DFT results

HSE06 run on Eu (europium) [Im-3m] (remark: in its own antiferromagnetic order) finished: net magnetization = 0.00 μB/atom
r2SCAN run on CaTe2O5 [P2_1/c], geometry: r2SCAN-rVV10 finished: optical dielectric constant = 3.66